Calculated properties

At the PBE0-D3(BJ) level, the gas-phase reaction RhCp(CO)(thf) → RhCp(thf) + CO (thf: tetrahydrofuran) shows a Rh-C distance to the leaving ligand in the reactant of 1.810 Å, a total Wiberg-Mayer bond order to the leaving ligand of 1.24, a relaxed force constant of the bond that breaks of 366 N/m, a Bader charge on the leaving ligand in the reactant of -0.27 e and an electronic dissociation energy to unrelaxed fragments of 257 kJ/mol.
According to r2SCAN, the Si-terminated fluorite CoSi2(111) / about 5 Å of melt-quenched TaN / Si-terminated fluorite CoSi2(111) junction (mean of 3 small samples, listed from the bottom up, close-packed rows parallel, the two leads aligned) (remark: this method missed its lab check; a learned potential made the glass; the film has reacted with the leads) has a rigid work of separation (at the weakest rigid cut) of 3.47 J/m² and a relaxed work of separation (at the weakest rigid cut) of 2.80 J/m².
According to ωB97M-V/SMD//B3LYP-D4 with no outer waters, aqueous [Hf(CO3)(OH)2(H2O)3] (pentagonal bipyramidal, singlet, ligand bound by 2 O; ligand, in any protonation state: carbonate) has an intrinsic atomic orbital charge on Hf of 1.72 e, an intrinsic atomic orbital charge on the CO3 ligand of -1.35 e, a mean intrinsic atomic orbital charge per water ligand of 0.20 e, a mean intrinsic atomic orbital charge per hydroxide ligand of -0.48 e and an intrinsic atomic orbital charge on the most positive H of 0.442 e.
According to r2SCAN+rVV10, the etch step (*N)2HfF2 + H2O(g) → (*N)HfF2(OH) + *NH (H2O breaking the Hf-N back bond; once the site has reacted with 1 HF; Hf in place of the reacting Si atom; the site also has a dative bond to *NH; the site also has a dative bond to *NH2) on β-Si₃N₄(0001) surface with 6.0 NH₂ groups and 6.0 NH groups per nm² (1.50 nm² cell) (remark: this method missed its lab check on barriers; a higher saddle may lie on the way) has an activation barrier (from the adsorbed state) of 1.25 eV, a transition-state energy (relative to the separated reactants) of 0.57 eV and a reverse barrier of 1.58 eV.